Computed values

| Compound | Space group | Case | Theory | Remark | Result |
|---|---|---|---|---|---|
| zinc blende Si$_{0.5}$Ge$_{0.5}$ | - | Si-site S (S$_\text{Si}$), ordered alloy, total magnetic moment 0 μB for q = +2 and 1 μB for q = +1 | DFT (r2SCAN) | such barriers missed their lab check, and real ones can be far lower | classical h⁺ capture barrier (CCD curve crossing, q$_{initial}$ = +1) 0.10 eV; ΔE$_b$ for h⁺ capture (Marcus), initial charge state +1 0.10 eV |
| monoclinic ZrO2 | P21/c | interstitial F, net spin 1 μB at charge 0 and 0 μB at charge -1, in a metastable form at charge -1 | DD-r²SCAN | such barriers missed their lab check, and real ones can be far lower | classical electron trapping barrier from configuration-coordinate potential energy curves, defect charge 0 before capture 0.52 eV; electron capture barrier from Marcus theory (initial charge state 0) 0.67 eV |
| Si | - | substitutional Mg atom (Mg$_\text{Si}$), total magnetization (μB): 3 for q = +1, 2 for q = 0 | HISS | the spin is unsure; from an extrapolated curve; such barriers missed their lab check, and real ones can be far lower | classical electron trapping barrier from configuration-coordinate potential energy curves, defect charge +1 before capture 1.02 eV |
| monoclinic HfO2 | P21/c | Au on Hf's site, net spin 1 μB at charge -2 and 0 μB at charge -3 | hybrid DFT (HSE06) | it has rearranged away from the named sites; the carrier changes its orbital on the way; one vibration describes it poorly; such barriers missed their lab check, and real ones can be far lower | classical electron trapping barrier from configuration-coordinate potential energy curves, defect charge -2 before capture 0.17 eV; electron capture barrier from Marcus theory (initial charge state -2) 0.01 eV |
| ordered Hf$_{0.5}$Zr$_{0.5}$O$_2$ | Pc | Hf-site Cu (Cu$_\text{Hf}$), total magnetization (μB): 4 for q = +1, 3 for q = 0 | DFT (r2SCAN) | one charge is never the lowest (negative U); the same atoms are lower as another defect; the spin is unsure; one charge would lose its carrier to a band; the host also self-traps holes; from an extrapolated curve; such barriers missed their lab check, and real ones can be far lower | classical h⁺ capture barrier (CCD curve crossing, q$_{initial}$ = 0) 0.21 eV; ΔE$_b$ for h⁺ capture (Marcus), initial charge state 0 0.22 eV |
| HfSiO4 | I41/amd | vacancy of Si, net spin 2 μB at charge 0 and 1 μB at charge -1 | hybrid DFT (HSE06) | the same atoms are lower as another defect; from an extrapolated curve; such barriers missed their lab check, and real ones can be far lower | classical h⁺ capture barrier (CCD curve crossing, q$_{initial}$ = -1) 0.27 eV |
| low quartz (SiO$_2$) | - | Si-site Sb (Sb$_\text{Si}$), total spin moment of 1 μB in the 0 charge state and 0 μB in the -1 charge state, with a metastable structure in the 0 charge state | DFT (r2SCAN) | such barriers missed their lab check, and real ones can be far lower | classical electron trapping barrier from configuration-coordinate potential energy curves, defect charge 0 before capture 0.72 eV; electron capture barrier from Marcus theory (initial charge state 0) 0.67 eV; classical h⁺ capture barrier (CCD curve crossing, q$_{initial}$ = -1) 1.16 eV; ΔE$_b$ for h⁺ capture (Marcus), initial charge state -1 0.64 eV |
| GaN | - | Ga-on-N antisite (Ga$_\text{N}$), total spin moment of 1 μB in the +3 charge state and 2 μB in the +2 charge state, with a metastable structure in the +2 charge state | hybrid DFT (HSE06) | one charge is never the lowest (negative U); one vibration describes it poorly; from an extrapolated curve; such barriers missed their lab check, and real ones can be far lower | classical electron trapping barrier from configuration-coordinate potential energy curves, defect charge +3 before capture 0.27 eV; classical h⁺ capture barrier (CCD curve crossing, q$_{initial}$ = +2) 0.08 eV |
| 4H-SiC | - | Ti in an interstitial position (Ti$_\text{i}$), total magnetization (μB): 0 for q = +4, 1 for q = +3 | DFT (r2SCAN) | an unsure charge correction; one charge would lose its carrier to a band; such barriers missed their lab check, and real ones can be far lower | classical h⁺ capture barrier (CCD curve crossing, q$_{initial}$ = +3) 0.13 eV; ΔE$_b$ for h⁺ capture (Marcus), initial charge state +3 0.12 eV |
| diamond-cubic Ge | Fd-3m | Ir on Ge's site, net spin 0 μB at charge +1 and 1 μB at charge 0 | hybrid DFT (HSE06) | the carrier changes its orbital on the way; such barriers missed their lab check, and real ones can be far lower | classical h⁺ capture barrier (CCD curve crossing, q$_{initial}$ = 0) 0.14 eV; ΔE$_b$ for h⁺ capture (Marcus), initial charge state 0 0.16 eV |
| alpha-Al$_2$O$_3$ | - | Al-site Cr (Cr$_\text{Al}$), total magnetization (μB): 1 for q = +2, 2 for q = +1 | DD-r²SCAN | the carrier changes its orbital on the way; such barriers missed their lab check, and real ones can be far lower | classical h⁺ capture barrier (CCD curve crossing, q$_{initial}$ = +1) 0.09 eV; ΔE$_b$ for h⁺ capture (Marcus), initial charge state +1 0.09 eV |
| InGaZnO$_4$ | P2/m | Ga-site Ag (Ag$_\text{Ga}$), ordered cation arrangement, net magnetization 1 μB (q = +1), 0 μB (q = 0) | DFT (r2SCAN) | one charge would lose its carrier to a band; depends on the cell's size; from an extrapolated curve; such barriers missed their lab check, and real ones can be far lower | classical electron trapping barrier from configuration-coordinate potential energy curves, defect charge +1 before capture 1.80 eV; electron capture barrier from Marcus theory (initial charge state +1) 2.28 eV; ΔE$_b$ for h⁺ capture (Marcus), initial charge state 0 0.15 eV |
| β-Si3N4 | P63/m | P on N's site, on the N site with 3 Si neighbours at a mean 1.74 Å, net spin 1 μB at charge -1 and 0 μB at charge -2, in a metastable form at charge -2 | DFT (r2SCAN) | one charge is never the lowest (negative U); from an extrapolated curve; such barriers missed their lab check, and real ones can be far lower | classical h⁺ capture barrier (CCD curve crossing, q$_{initial}$ = -2) 1.54 eV |
| bixbyite In$_2$O$_3$ | - | vacant In site (Va$_\text{In}$), In site with O coordination number 6 and average bond distance 2.19 Å, supercell moment 3 μB for charge +2, 2 μB for charge +1 | DD-r²SCAN | the same atoms are lower as another defect; the spin is unsure; from an extrapolated curve; such barriers missed their lab check, and real ones can be far lower | classical electron trapping barrier from configuration-coordinate potential energy curves, defect charge +2 before capture 0.30 eV |